Compound & System & Method & Remark & Length of the shortest oxygen–lanthanum bond [Å] & max. O-La bond distance [Å] & O–Si bond length to the adsorbate [Å] \\
\hline
bare hexagonal La2O3(0001) & surface O atom (bonded to 3 La, and to Si of the adsorbate; 0.5 Å above the adsorbate-free surface's top heavy atom) beside reacted SiH2Cl2 (split into ClH2Si (on La and O) and Cl (on La)), coverage 0.83 per nm² & r²SCAN+rVV10 & other products may be lower & 2.55 & 2.63 & 1.63 \\